Calculated properties

Calculations on InLa₂Ni₂ (P4/mbm) with r²SCAN yield a ρ_calc of 7.51 g/cm^3, a signed distance to the hull of all other phases (positive above) of 16 meV/atom, an atomization energy per atom of 4.35 eV per atom and a total DOS at the Fermi energy of 0.68 per eV per atom.

With r2SCAN+rVV10, we obtain for Br₂Cs₂I₂Yb (Cmmm) a ρ_calc of 4.80 g/cm^3, a signed distance to the hull of all other phases (positive above) of 73 meV/atom and an atomization energy per atom of 3.30 eV per atom.

With r2SCAN+rVV10, we obtain for NaPaO3 (Pnma) a ρ_calc of 7.02 g/cm^3, a signed distance to the hull of all other phases (positive above) of 21 meV/atom and an atomization energy per atom of 6.64 eV per atom.

Calculations on Zn2ScO2N (P-3m1) with r²SCAN yield a ρ_calc of 5.21 g/cm^3, a signed distance to the hull of all other phases (positive above) of 13 meV/atom and an atomization energy per atom of 4.79 eV per atom.